When the O–Mg complex (O_N–Mg_B) in h-BN (at the measured lattice, charge +1, spin 1/2, about Cs symmetry, nucleus: B with 3 N at 1.42 to 1.45 Å, 1.42 Å from the atom with the most spin, mean of 2 alike) is calculated with HSE06 hybrid DFT (remark: in a test radical the isotropic part was over 25% off the all-electron value), the smallest-magnitude principal value of the ¹¹B hyperfine tensor is -6.17 MHz, the boron-11 HFC principal value (second largest in magnitude) is -12.6 MHz, the principal ¹¹B hyperfine coupling constant with the largest absolute value is -15.2 MHz and the core polarisation term of the ¹¹B isotropic HFCC is 0.67 MHz. We ran PBE0-D3(BJ)/SMD//B3LYP-D4 on H3O⁺-driven hydrolytic Si–O bond breaking in aqueous solution for Si(CF3)(OH)2–OSiH3, a cluster model of a low-k film or silane monolayer (extra explicit waters: 3, etchant: 1 M, mechanism: associative) (remark: this method missed its lab check; probably too high, as the hydronium must stay beside the bond) and found that its overall free-energy barrier ΔG‡ (25 °C, largest climb from the reactants or any earlier minimum) is 85.8 kJ/mol and its log10(k_Eyring/s⁻¹) per bond at 25 °C with 1 mol/L etchant is -2.2. We ran rev-vdW-DF2 on cyclo-CCHCHCHCH/Ti5Si3(0001) (Si/Ti termination) (remark: the program warned about an electronic state) and found that its shortest adsorbate-to-substrate C–Ti bond distance is 2.20 Å, its maximum C-C bond length within the adsorbate is 1.45 Å and its longest C–H bond in the adsorbed species is 1.10 Å. When the H–vacancy complex (H_i–Vac_W) in tungstenite (WS2) [P63/mmc] (2H polytype, at the measured lattice, charge 0, Cs symmetry, local vibrational mode: the 2nd highest of 3, a bend or wag of H across its bond to S) is calculated with DFT (PBEsol), the harmonic frequency ω is 664 cm-1. We ran harmonic transition-state theory on rev-vdW-DF2 on (CH3)2NNH2* → N(CH3)2* + NH2* on CH2CHCHCH2-precovered Ru(0001) (2.0 CH2CHCHCH2/nm²) (periodic surface cell of 1.02 square nanometres) (remark: this method missed its lab check on clean surfaces' barriers; may be too fast, as any rise to the separated fragments isn't counted) and found that its log10 of the forward rate coefficient in s⁻¹ at 200 °C is 10.8, its log10 of the forward rate coefficient in s⁻¹ at 300 °C is 11.2 and its log10 of the forward rate coefficient in s⁻¹ at 400 °C is 11.5. We ran LAK on r2SCAN geometries on an O atom (bonded to 3 In and 1 Zn; 2.81 Å from the defect) at an O vacancy holding two H (charge +2; as one H on metal and a hydroxyl; the missing O was bonded to 3 In and 1 Ga; nearest metals Ga at 1.8 Å, In at 2.2 Å, In at 2.5 Å, In at 2.8 Å and In at 3.6 Å) in amorphous In-Ga-Zn oxide (In:Ga:Zn = 10:1:1) (remark: such values missed their lab check; a learned potential made the glass; includes a lasting rearrangement of the glass; the sign means little, as η is near 1) and found that its ¹⁷O QCC (C_Q) is 0.97 MHz. We ran HISS + transition-state theory with r2SCAN prefactors on (H2)_i in a-Ga2O3 (averaged over sites neighbouring voids) (remark: a learned potential made the glass; not checked against measurements) and found that its common logarithm of the H2 → M–H + hydroxyl hop rate per second over the lowest barrier, q = 0, 100 °C is -0.7. When a Zn atom (bonded to 4 O; 3.00 Å from the defect) at an O vacancy with one H 3.1 Å away (charge -1; as H on metal; the missing O was bonded to 3 Ga; the metals nearest to the vacant site are Ga at 1.6 Å, Ga at 2.3 Å, Ga at 2.6 Å, Ga at 3.0 Å and Zn at 3.2 Å) in amorphous In-Ga-Zn oxide (In:Ga:Zn = 1:4:1) is calculated with r2SCAN meta-GGA (remark: such values missed their lab check; a learned potential made the glass; it may ionize in a larger cell; metals trap two of the electrons, and in HSE06 such forms are almost never as stable as charge +1; includes a lasting rearrangement of the glass; the sign means little, as η is near 1), the electric quadrupole interaction constant C_Q(⁶⁷Zn) is -10.1 MHz and the η (EFG) is 0.92. We ran DFT (PBEsol) on Al diffusion along the Σ3 (110) twist grain boundary in bcc Mo (remark: the same calculation in r2SCAN missed its lab check) and found that its E(substitutional Al) − E(most stable Al state there) is 0.00 eV and its E(Al_Mo + V_Mo pair) − E(most stable Al state there) is 2.40 eV. When Li/Y co-doped zinc-blende ZnO (8.33% Li and 8.33% Y, as fractions of cation sites) (zero pressure, one Zn40Li4Y4O48 SQS) is calculated with DFT (PBEsol) (remark: not checked against measurements), the cell parameter a is 4.585 Å. When Li/Si co-doped zinc-blende GaN (12.5% Li and 25% Si, as fractions of cation sites) (zero pressure, one Ga30Si12Li6N48 SQS) is calculated with r2SCAN meta-GGA (remark: not checked against measurements), the energy relative to the wurtzite phase is 43.9 meV per formula unit. When the etch step (*Ge)2GeF2 + H2O(g) → (*Ge)GeF2(OH) + *GeH (H2O breaking the Ge-Ge back bond; once the site has reacted with 1 F2) on (111) surface of germanium with every outermost atom terminated by a single fluorine atom (lateral cell size: 1.25 nm²) is calculated with transition-state theory on RPBE//r2SCAN+rVV10 (remark: r2SCAN+rVV10 missed its lab check on barriers; an adsorbed atom starts beneath the surface), the log10(r/s⁻¹) for barrier crossing per vacant site from the gas at 1 Torr and 25 °C is -14.9, the log10(r/s⁻¹) for barrier crossing per vacant site from the gas at 1 Torr and 250 °C is -7.5 and the log10(r/s⁻¹) for barrier crossing per vacant site from the gas at 1 Torr and 600 °C is -3.5. When the etch step (*O)3Si(CH3) + HCl(g) → (*O)2SiCl(CH3) + *OH (HCl breaking the Si-O back bond) on α-cristobalite SiO2(101) with 4.9 × 10¹⁴ Si-CH3 cm⁻² (lateral cell size: 1.63 nm²) is calculated with HSE06-D3(BJ)//r2SCAN+rVV10, the calculated initial thin-slab band gap including surface states is 7.37 eV, the highest occupied orbital energy of the initial slab on the absolute vacuum scale is -8.13 eV, the slab LUMO energy vs. vacuum before the reaction step is -0.77 eV, the calculated HOMO–LUMO gap of the thin slab at the transition state, including surface states is 6.61 eV and the calculated energy gap E_g of the thin slab with its surface states after reaction, before product desorption is 7.11 eV. When the gas-phase dissociation BMe2(NC4H8) → BMe2 + NC4H8 (ligand: pyrrolidino) is calculated with PBE0-D3(BJ)//ωB97X-D3(BJ) (remark: not checked against measurements), the bond dissociation energy at 0 K is 5.11 eV. When an O atom (bonded to 1 Ga and 3 Zn; 3.91 Å from the defect) at interstitial H (charge +1; as a hydroxyl; nearest metals Ga at 2.4 Å, Ga at 2.5 Å, Zn at 2.8 Å, In at 3.4 Å and Zn at 3.5 Å) in amorphous indium gallium zinc oxide with an atomic ratio of In:Ga:Zn = 1:3:6 is calculated with r2SCAN meta-GGA (remark: not checked against measurements; a learned potential made the glass; without the cell's charged background, about 0.2 eV higher per unit of positive charge; with the core hole its sign may differ), the initial-state O 1s core-level shift (CLS) from the mean O binding energy in the defect-free film is 0.64 eV and the ΔE_B(O 1s, initial state) with respect to the same site in the defect-free cell is 0.25 eV. We ran r2SCAN+rVV10 on one CH4 molecule in GeSe2 (amorphous) (single-cell bottleneck, center-to-nearest-atom distance 2.25 Å in the pristine glass, closest approach 2.77 Å between H and Se) (remark: not checked against measurements; a learned potential made the glass) and found that its permeation barrier (highest point on the lowest-barrier path through the glass, relative to the free gas) is 0.71 eV, its migration barrier from the lowest-energy site to the highest saddle point on the most favorable path through the glass is 1.01 eV and its ZPE-corrected minus uncorrected permeation barrier is 0.06 eV. We ran PBEsol ΔSCF on HSE06 geometries on a Ga atom (bonded to 5 O at 1.85 to 2.13 Å; 2.7 Å from the defect's centre; 4.3 Å into the amorphous InGaZnO4 from the interface) at an O vacancy with added F (charge +1; 1.9 Å into the amorphous InGaZnO4 from the interface) in a stack of amorphous SiO2 on amorphous InGaZnO4 (model 2) (remark: atoms' shifts narrowly missed their lab check; one small model of the interface) and found that its Ga 2p BE shift vs. the same atom without the defect is 0.35 eV, its initial-state contribution to the Ga 2p core-level shift relative to the same atom without the defect is 0.34 eV and its ΔE_B^final(Ga 2p), screening term only, vs. the same atom without the defect is 0.01 eV. We ran r2SCAN+rVV10//rev-vdW-DF2 on IrCp(CO)2 adsorbed on Ir(111) precovered with 1.9 (Cp) per nm² (periodic surface cell of 1.61 square nanometres) (remark: the same calculation in rev-vdW-DF2 missed its lab check on clean surfaces; an adsorbate's ring lies on the surface, and has nearly left its metal; the layer has a lower arrangement that the search missed) and found that its ΔE_ads (negative for stable adsorption) is -3.61 eV and its change in E_ads with respect to the pristine surface (positive = less strongly bound) is 0.47 eV. When the Mg–B complex (Mg_Si–B_Si) in 4H-SiC [P63mc] (4H polytype, charge 0, C1 symmetry, atom: the defect's B, with 4 C as neighbours) is calculated with r2SCAN meta-GGA (remark: the ground state's spin is unsure), the on-site IFC along the stiffest principal axis (rest of the lattice fixed) is 17.8 eV/Å², the second-largest eigenvalue of the single-atom Hessian (all other atoms frozen) is 15.2 eV/Å² and the self-force constant along the softest principal axis with the rest of the lattice frozen is 11.3 eV/Å². When a neutral In atom on Al's site in clean AlAs(001) with the c(4×4)β reconstruction (1.28 nm² simulation cell) is calculated with RPBE//r2SCAN+rVV10 (remark: r2SCAN+rVV10 missed its lab check), the segregation energy from the ninth to the third atomic layer (negative if favourable) is -0.24 eV, the segregation energy from the ninth to the fifth atomic layer (negative if favorable) is -0.05 eV and the layer-9-to-layer-7 segregation energy, counting atomic layers (negative means favourable) is -0.04 eV. We ran PBE0-D3(BJ)/SMD//B3LYP-D4 with no outer waters and a literature proton hydration energy on the aqueous half-reaction [Ni(H2O2)(O2)(H2O)4]⁺ + e⁻ ⇌ [Ni(HO2)2(H2O)4] (ligand, in any protonation state: peroxide) (remark: the same calculation in ωB97M-V/SMD missed its lab check; the method's mean absolute error on like measurements is 0.38 V; a ligand is largely a radical, so the oxidation state is only formal) and found that its standard reduction potential E° versus the standard hydrogen electrode is 0.07 V. When a surface Ti atom (bonded to 5 O, and to N of the adsorbate; 1.0 Å below the adsorbate-free surface's top heavy atom) beside the adsorbed product of the step NH3 → NH2* + H* (NH3 dissociates at a bond to H) on clean rutile TiO2(110) surface (0.87 nm⁻² coverage) is calculated with PBEsol ΔSCF on r2SCAN+rVV10 geometries (remark: its calibration, in a metal, may not carry over; the product may have lower forms; less sure, as electrons probably drifted into a level that the hole pulls down; less sure for a transition metal in a compound), the binding energy E_b of the titanium 2p3/2 level with respect to the vacuum level of the surface without adsorbates (calibrated to one measured line) is 463.40 eV. We ran rev-vdW-DF2 with spin-orbit coupling on polar α-In2Se3-type monolayer In2S3 carrying a GaSe-type InS monolayer on top (polarization away from InS (GaSe prototype), InS on the sixfold surface of the polar layer, 1×1 on 1×1 supercells, polar layer strained to fit) (remark: not checked against measurements) and found that its calculated E_g is 0.56 eV. We ran r2SCAN meta-GGA on a Zn atom (with a share of the trapped electrons; neighbours O at 1.93, 1.94 and 2.15 Å; nearest metal In at 2.64 Å; 1.76 Å from the defect) at an O vacancy with one H 3.6 Å away (charge -1; as H on metal; the missing O was bonded to 2 In, 1 Ga and 1 Zn; the metals nearest to the vacant site are Zn at 1.8 Å, In at 1.8 Å, Zn at 2.5 Å, In at 2.7 Å and In at 3.5 Å) in amorphous indium gallium zinc oxide with an atomic ratio of In:Ga:Zn = 4:1:1 (remark: a learned potential made the glass; it may ionize in a larger cell; metals trap two of the electrons, and in HSE06 such forms are almost never as stable as charge +1) and found that its additional s electron count in the atom's sphere compared with its defect-free value is 0.05. When Au/Cu(110) (single adatom, 3% biaxial compression) is calculated with DFT (PBEsol) (remark: the same calculation in r2SCAN+rVV10 missed its lab check on metal adatoms), the adatom adsorption energy E_ads (gas-phase atom as zero, negative if bound) is -3.898 eV. When Na impurity in IrSi [Pnma] (chemical-potential range limited by precipitation of the pure elements or by vacancies forming spontaneously, without other compounds as competing phases) is calculated with RPBE on r2SCAN geometries (remark: not checked against measurements), the activation energy for interstitial diffusion at equilibrium under Ir-rich conditions, referenced to the most stable site is 2.78 eV and the activation energy for interstitial diffusion at equilibrium under Si-rich conditions, referenced to the most stable site is 4.01 eV. When gaseous Te(CF3)2 (name: bis(trifluoromethyl)tellurium) is calculated with G0W0@ωB97X-D3(BJ)//ωB97X-D3(BJ) (remark: not checked against measurements), the binding energy of occupied level 8, counted from the highest, with levels of like energy grouped is 17.9 eV, the binding energy of occupied level 9, counted from the highest, with levels of like energy grouped is 19.8 eV, the binding energy of occupied level 10, counted from the highest, with levels of like energy grouped is 20.6 eV, the binding energy of occupied level 11, counted from the highest, with levels of like energy grouped is 22.1 eV, the binding energy of occupied level 12, counted from the highest, with levels of like energy grouped is 23.8 eV and the binding energy of occupied level 13, counted from the highest, with levels of like energy grouped is 24.2 eV. We ran HSE06 + one-dimensional multiphonon theory on Zr-site vanadium in m-ZrO2 (μ_tot(q = 0) = 1 μB, μ_tot(q = -1) = 2 μB) (remark: the carrier changes its orbital on the way; from an extrapolated curve; such values missed their lab check badly, and real capture can be far faster) and found that its direct NMP electron capture cross section, 300 K, charge state 0 is 4.9e-18 cm², its direct NMP electron capture cross section, 150 K, charge state 0 is 1.6e-18 cm², its direct NMP electron capture cross section, 450 K, charge state 0 is 1.7e-17 cm², its direct multiphonon rate coefficient for electron capture at room temperature into the defect with initial charge q = 0 is 3.3e-11 cm³/s and its activation energy of the electron capture cross-section near 300 K, charge state 0 is 0.07 eV. When Li at an interstitial site in Ni2Si [Pnma] is calculated with optB86b-vdW on r2SCAN geometries (remark: not checked against measurements), the heat of solution of Li from bulk lithium is 2.56 eV. When Ga-site Ti in zinc-blende GaAs [F-43m] (q = -1, 2 unpaired spins, without phonon-carrier scattering) is calculated with r2SCAN + T-matrix and Boltzmann transport (remark: this method missed its lab check on dopants that give free carriers; the defect's scattering is probably a little low; leaves out scattering by the defect's spin or reorientation), the lattice heat conductivity for 1 × 10¹⁷ defects per cubic centimetre at room temperature is 42.5 W/(m·K), the lattice component of the thermal conductivity at room temperature with 1 × 10¹⁸ defects per cm³ is 42.3 W/(m·K), the κ_ph (T = 300 K, n_def = 1 × 10¹⁹ cm⁻³) is 40.1 W/(m·K), the phononic thermal conductivity at room temperature with 1 × 10²⁰ defects per cubic centimeter is 29.3 W/(m·K) and the κ_ph (T = 300 K, n_def = 1 × 10²¹ cm⁻³) is 13.4 W/(m·K). We ran rev-vdW-DF2 on substitutional Sb at the Ni site 3.3 Å below the Ni/Si-terminated NiSi(010) surface (axis convention b < a < c) (remark: metastable, as a structure with a displaced host atom lies over 1 eV lower) and found that its z(Sb) − z(top atoms of clean surface) is -3.11 Å, its Sb offset from the lattice site is 0.23 Å, its distance from the antimony atom to its nearest silicon neighbor is 2.58 Å, its distance from the antimony atom to its nearest nickel neighbor is 2.63 Å, its net charge on antimony (Bader partitioning) is 0.08 e and its maximal displacement magnitude among host atoms is 0.58 Å. When AlH(iPr-amd) adsorbed on Al-terminated NiAl(100) (iPr-amd: N,N'-diisopropylacetamidinate) is calculated with optB88-vdW//rev-vdW-DF2 (remark: the same calculation in rev-vdW-DF2 missed its lab check), the formation energy w.r.t. Al(s) + CH4(g) + NH3(g) + H2(g) is 3.13 eV.